## MgGeS3 [C2/m, monoclinic]
r²SCAN+rVV10 results
shortest Ge–S bond length: 2.18 Å
shortest Mg–S bond length: 2.48 Å

## C14H10Cl4Fe2N8 [P2_1/c, monoclinic]
r²SCAN+rVV10 results
effective mass of electrons in the layer plane: 16 m_e
electron effective mass m_n* (density of states): 10 m_e
effective density of states in the conduction band at room temperature: 8.5e+20 cm^-3
CB1–CB2 separation within the CBM spin channel: 0.00 eV
effective mass (holes): 25 m_e
hole eff. mass (in-plane): 17 m_e

## CaMo2O4 [Cmcm, orthorhombic]
r²SCAN+U results
elastic constant C44: 80.0 GPa
elastic constant C55: 52.2 GPa
elastic constant C66: 116 GPa

## Ca2NiZn [R3m, rhombohedral]
r²SCAN+rVV10 results
D(E_F): 0.59 per eV per atom

## HfSi (hafnium monosilicide) [Cmcm, orthorhombic]
r²SCAN results
main component V_zz of the EFG tensor at Hf: -4.79 ×10²¹ V/m²
EFG asymmetry (Hf): 0.35
absolute value of the nuclear quadrupole coupling constant of hafnium: 390 MHz
max. NQR freq. (Hf): 82.5 MHz
main component V_zz of the EFG tensor at Si: -1.63 ×10²¹ V/m²
EFG asymmetry (Si): 0.21

## Ni7Al3 [C2/m, monoclinic]
r²SCAN results
mean Bader basin volume V_Bader of Ni: 13.6 Å³
mean Bader basin volume V_Bader of Al: 5.2 Å³

## Na2TlCu2Cl6 [P-1, triclinic]
r²SCAN+rVV10 results
magnitude of the Cu spin magnetic moment with spin-orbit coupling: 0.33 μB
total spin mag. moment incl. SO coupling: 0.99 μB per formula unit

## BaZnMnSe3 [Cmcm, orthorhombic]
r²SCAN+rVV10 results
absolute value of the nuclear quadrupole coupling constant of zinc: 7.70 MHz
max. NQR freq. (Zn): 2.20 MHz
main component V_zz of the EFG tensor at Mn: 0.79 ×10²¹ V/m²
EFG asymmetry (Mn): 0.05
absolute value of the nuclear quadrupole coupling constant of manganese: 6.28 MHz
max. NQR freq. (Mn): 1.88 MHz

## BaPt4Zn9 [I4/mcm]
r²SCAN results
Fermi-level DOS projected onto Ba 5d orbitals (per eV per Ba atom): 0.77
Fermi-level DOS projected onto Pt 5d orbitals (per eV per Pt atom): 0.26
Fermi-level DOS projected onto Zn 3d orbitals (per eV per Zn atom): 0.011

## Y2CoRu3 [R-3m, rhombohedral]
r²SCAN results
Fermi-level DOS projected onto Y 4d orbitals (per eV per Y atom): 0.24
Fermi-level DOS projected onto Co 3d orbitals (per eV per Co atom): 0.67
Fermi-level DOS projected onto Ru 4d orbitals (per eV per Ru atom): 0.84

## Tb10B2Br15 [P-1, triclinic]
r²SCAN+rVV10 results
real part of the relative permittivity at 633 nm: 5.5
imaginary relative permittivity (2nk) at 633 nm: 3.9

## LiBiSeS [R3m]
r²SCAN shifted to the HSE06 gap+SOC results
long-wavelength refractive index: 3.44
high-frequency dielectric constant: 11.8
refractive index at a wavelength of 589 nm: 4.16
birefringence in the long-wavelength limit: 0.197
birefringence value (Δn) at λ = 589 nm: 0.418
direct absorption onset at α = 1 μm⁻¹: 1.20 eV

## Zr6RhZn [R-3]
r²SCAN results
remark: metallic, and in good metals electrons carry most of the heat
bulk/shear modulus ratio: 3.13
P-wave velocity V_P: 4.53 km s⁻¹
shear-wave speed c_s: 2.14 km s⁻¹
mean sound velocity v_m: 2.41 km s⁻¹
Debye temperature T_D: 262 K
glass limit of κ_lat: 0.66 W/m-K

## CaRu2As2 [I4/mmm]
r²SCAN results
resistivity–mean free path product along the worst axis: 25.4 ×10⁻¹⁶ Ω m²

## MgAu2In [Fm-3m, cubic]
r²SCAN results
unscreened Drude plasma energy: 8.36 eV
lowest-energy plasmon: 10.91 eV
localized surface plasmon resonance quality factor −ε_1/ε_2 at 633 nm: 1.5
solar energy absorption of an opaque layer: 18 %
daylight transmission at 10 nm thickness: 19 %
interband ε_2 averaged over 800–2500 nm: 37

## Gd2AgAl3 [R-3m]
r²SCAN results
V/N: 20.5 Å³/atom